First-principles data

When an unsupported (001) nanosheet of 5 cation layers taken from the θ polymorph of Al2O3 (C2/m) (indexed on a 11.8 × 2.9 × 5.6 Å cell, bare) is calculated with r2SCAN+rVV10 (remark: the same calculation in HSE06 missed its lab check; the k-mesh can miss a band edge), the E_vac − E_VBM(bulk) on the side with the higher vacuum level is 10.13 eV.

When H loss from adsorbed SiH3CH3 to give SiH2CH3* and H* on the Ni/Si termination of NiSi(111) after preadsorption of 8.6 CO/nm² (1.16 nm² cell) is calculated with r2SCAN+rVV10//rev-vdW-DF2 (remark: not checked against measurements; the surface itself rearranges; the layer rearranges into a higher form than its reference, and a lower one may exist), the ΔE of reaction with adsorbates at infinite separation is -0.16 eV.

We ran rev-vdW-DF2 on the reaction Ru(acac)3* → Ru(acac)2* + acac* on Ru(0001) precovered with 12.6 Si per nm² (1.59 nm² cell, acac: acetylacetonate) (remark: this method missed its lab check on clean surfaces' barriers; the layer has a lower arrangement that the search missed; the search may have missed a lower arrangement of the layer; the path may rise further; only an estimate, as no saddle converged) and found that its apparent activation barrier, referenced to the gas-phase reactant is -0.28 eV.

We ran r2SCAN+rVV10 on a surface W atom (bonded to O and 10 W, and to O of the adsorbate; 1.2 Å below the adsorbate-free surface's top heavy atom) beside the adsorbed product of the step H2O → OH* + H* (H2O dissociates at a bond to H) on W(110)-(2×1) with 0.5 ML of O in threefold hollow sites (coverage 0.88 per nm²) (remark: the product may have lower forms) and found that its bond distance R(W–O) is 2.06 Å, its d_min(W–W) is 2.66 Å, its largest bond length d(W–W) is 3.17 Å and its W(surface)-O(adsorbate) bond distance is 2.09 Å.

When an O atom (bonded to 1 In, 1 Ga and 1 Zn; 2.97 Å from the defect) at an O vacancy holding two H (charge +2; as one H on metal and a hydroxyl; the missing O was bonded to 1 In, 1 Ga and 2 Zn; nearest metals Zn at 2.0 Å, Zn at 2.0 Å, In at 2.2 Å, Ga at 2.4 Å and Zn at 3.4 Å) in In-Ga-Zn oxide (amorphous, 1:1:2 metal atomic ratio) is calculated with DFT-r2SCAN (remark: such values missed their lab check; a learned potential made the glass), the electric quadrupole coupling constant C_Q of the O-17 nucleus is 5.38 MHz and the quadrupolar asymmetry parameter ηQ is 0.60.

When gaseous BMe2(AsH3) (name: (arsine)dimethylboron) is calculated with r2SCAN-D4//ωB97X-D3(BJ) (remark: not checked against measurements; the neutral has a lower form; this method's vertical and adiabatic electronic energies are in an impossible order, so at least one is poor), the adiabatic electron affinity (rearranged anion) is 3.22 eV.

When Rh on Ga's site in β-Ga2O3 (C2/m) (charge +2, spin 1, on the Ga site with 6 O at a mean 2.00 Å, about Cs symmetry, nucleus: O with 1 Rh at 1.91 Å and 2 Ga at 1.91 Å, 1.91 Å from the atom with the most spin) is calculated with r2SCAN on HSE06 geometries, the net spin within the atom's Voronoi cell is 0.205 electrons.

When Si2H6 on PF3-covered, Si-terminated Mo3Si(110) (PF3 coverage 3.7 nm⁻²) (1.35 nm² cell) is calculated with r2SCAN+rVV10//rev-vdW-DF2 (remark: the same calculation in rev-vdW-DF2 missed its lab check on clean surfaces; the layer rearranges into a higher form than its reference, and a lower one may exist), the ΔE_ads (negative for stable adsorption) is -1.04 eV.

When the hydrogen interstitial (H_i) in the vicinity of the Si(001)–SiO2 interface (structural model 2) (1.2 Å into the Si from interface 1, bonded to 2 Si at charge +1, bonded to 1 O at charge -1) is calculated with HISS (remark: one site in one model; shallow levels aren't counted; the H stays a proton, with its electrons on the stack's own atoms), the stable charge state at the Si VBM is 1 e and the stable charge state with the Fermi level at the conduction band minimum of Si is -1 e.

We ran ωB97M-V/C-PCM//B3LYP-D4 on Si–O bond cleavage by aqueous F⁻ in the low-k organosilicate cluster model Si(OSiH3)(CH3)2-OSiH3 (3 further explicit waters, etchant at 1 mol/L, associative path) (remark: this method missed its lab check; no saddle was found, so a constrained structure stands in for it; in ωB97M-V/SMD it lies below a neighboring minimum, so is no barrier from that side) and found that its Gibbs free energy of the first transition state (Si-F bond formation) relative to the separated reactants at 25 °C is 58.6 kJ/mol.

We ran r2SCAN+rVV10//rev-vdW-DF2 on the reaction Mo(PhEt)2* → Mo(PhEt)* + PhEt* on Mo(321) precovered with 5.4 CO per nm² (1.67 nm² cell, PhEt: ethylbenzene) (remark: the same calculation in rev-vdW-DF2 missed its lab check on clean surfaces' barriers) and found that its apparent activation barrier, referenced to the gas-phase reactant is -3.99 eV and its transition-state energy relative to that on the clean surface, both referenced to the gas phase is 2.01 eV.

We ran DFT-HSE06 on a missing O atom near the SiO2-on-4H-SiC interface on the polar faces (model 3) (2.3 Å into the amorphous SiO2 from interface 2, the C face, (000-1), of 4H-SiC against SiO2, at a site bonded to 2 Si) (remark: one site in one model; this method missed its lab check) and found that its effective U for charge state +1 is -0.80 eV.

We ran DFT-r2SCAN on an O atom (bonded to 2 In and 2 Ga; 2.51 Å from the defect) at an O vacancy (charge +2; the missing O was bonded to 1 In and 2 Ga; nearest metals Ga at 2.1 Å, Ga at 2.2 Å, In at 2.9 Å, In at 3.3 Å and Ga at 3.4 Å) in amorphous indium-gallium oxide (1:2 In:Ga) (remark: not checked against measurements; a learned potential made the glass; without the cell's charged background, about 0.2 eV higher per unit of positive charge; with the core hole its sign may differ) and found that its initial-state O 1s binding energy relative to the average for oxygen in the defect-free film is 0.66 eV and its initial-state chemical shift of the O 1s XPS binding energy from the same atom's defect-free value is 0.70 eV.

We ran DFT-HSE06 on Ca on Y's site next to F on O's site in cubic Y2O3 (Ia-3) (charge +1, spin 1/2, on the Y site with 6 O at a mean 2.28 Å, about C1 symmetry, nucleus: O with 4 Y at 2.22 to 2.38 Å, 2.97 Å from the atom with the most spin) and found that its Np↑ − Np↓ in the atom's PAW sphere is 0.044 electrons.

We ran PBEsol on rescaled r2SCAN geometries on a freestanding 2.84-nm-thick (10-10)-oriented thin film of Ni-Al compound Ni2Al3 (P-3m1, trigonal) (25 atomic layers, both faces Al-terminated) (remark: this method missed its lab check on elements' work functions) and found that its work function is 4.00 eV.

We ran HSE06 on r2SCAN geometries on a Ga atom (with a share of the trapped electrons; neighbours O at 1.87, 1.88 and 1.92 Å; nearest metal Zn at 2.39 Å; 3.56 Å from the defect) at an O vacancy holding one H (charge -1; as H on metal; the missing O was bonded to 1 In and 3 Zn; nearest metals Zn at 2.0 Å, Zn at 2.2 Å, In at 2.2 Å, Zn at 2.4 Å and Zn at 3.2 Å) in amorphous In-Ga-Zn oxide (In:Ga:Zn = 2:1:3) (remark: such values missed their lab check; a learned potential made the glass; it may ionize in a larger cell; metals trap two of the electrons, and in HSE06 such forms are almost never as stable as charge +1) and found that its C_Q (e²qQ/h) of ⁷¹Ga is -17.7 MHz and its quadrupolar asymmetry parameter ηQ is 0.28.

When the transition state of the gas-phase abstraction Co(acac)2 + NH2 → Co(CH3C(O)CHC(CH2)O)(acac) + NH3 (quintet path; acac: acetylacetonate) is calculated with ωB97X-D3(BJ), the modulus of the imaginary frequency ω‡ is 1773 cm⁻¹, the overall charge on the first reactant's atoms by Hirshfeld (stockholder) partitioning is 0.02 e and the integrated spin density on the atoms of reactant 1 is 3.43.

When the Li_i defect in distorted-rutile niobium(IV) oxide (I4_1/a, tetragonal) is calculated with DD-RSH-CAM, the nearest-neighbor Li-O distance (charge state +1) is 1.81 Å and the nearest-neighbor Li-O distance (charge state 0) is 1.81 Å.

We ran r2SCAN on HSE06 geometries on the B_Ga-Fe_Ga associate in gallium mononitride (GaN) (charge 0, spin 5/2, about C1 symmetry, nucleus: Ga with 4 N at 1.95 to 1.96 Å, 3.24 Å from the atom with the most spin) (remark: the isotropic part lacks core polarization; in a test radical the isotropic part was over 25% off the all-electron value) and found that its A_iso(⁶⁹Ga) is 6.91 MHz and its b(⁶⁹Ga) (axial hf term, A∥ = a + 2b) is 1.01 MHz.

When the etch step (*N)2(*NH)SiF + HF(g) + NH3(g) → (*N)(*NH)SiF2 + *NH + NH3(g) (HF breaking the Si-N back bond (to *N), with NH3 as the proton's relay) on Si3N4 (amorphous, surface NH2: 4.3 nm⁻², surface NH: 4.3 nm⁻²) (at the Si that starts bonded to F at 1.61, N at 1.70, N at 1.78 and N at 1.82 Å, whose 1.78 Å bond breaks, 1.16 nm² cell) is calculated with r2SCAN+rVV10 (remark: one patch of a glass that a learned potential made; one site of one small amorphous model; the surface is metastable, as it has a lower form), the zero-point correction ΔE_ZPE to the adsorption energy of the co-adsorbed reactant pair is 0.15 eV.

When the As_Ge-F_i associate in germanium (Ge) (at the measured lattice, charge 0, C3v symmetry, local vibrational mode: the only one, mainly a stretch of Ge-F) is calculated with DFT-PBEsol (remark: the cell may be too small), the harmonic vibrational frequency (64-site supercell, single k-point) is 313 cm⁻¹.

We ran r2SCAN+rVV10 on the bottom Mo(110) / wurtzite Al0.67Sc0.33N (0001) / top Al(111) capacitor at short circuit (8 cation planes thick, ordered alloy with zigzag chains of the rarer cation, bcc Mo and fcc Al strained to fit the film, abrupt single-domain model, polarized away from the top interface, planes counted from the interface that the polarization points away from) (remark: not checked against measurements; an electrode reconstructed) and found that its cation–anion polar displacement along the film normal in cation plane 7 is 0.52 Å and its cation–anion polar displacement along the film normal in cation plane 8 is 0.55 Å.

When the band of the rock of CH2 bonded to C and N (mixed with the rock of CH3 bonded to C; the lower in wavenumber of 2 such; 2 modes per cell) at the reacting site before the step O-H* + O-SiH2(NEt2)* → (O)2SiH2* + HNEt2 (earlier: SiH2(NEt2)2 binds at O-H and loses NEt2 as HNEt2) on OH-terminated amorphous InGaZnO4 (6.9 OH nm⁻²) (1.2 nm² cell) is calculated with r2SCAN+rVV10 (remark: such values missed their lab check in r2SCAN+rVV10; one small patch, and a learned potential made the glass), the ν̃_harm of the band's lowest-wavenumber component is 791 cm⁻¹ and the position of the band's highest-lying mode in the harmonic approximation is 808 cm⁻¹.

We ran DFT-HSE06 on the N_C-v_C associate in 4H-carborundum (on the hexagonal site of C and the quasi-cubic site of C, net spin 1 μB at charge +2 and 0 μB at charge +1) (remark: the pair isn't bound at some charges) and found that its transition level ε(+/2+) measured from the VBM is 1.27 eV and its transition level ε(+/2+) measured down from the CBM is 1.87 eV.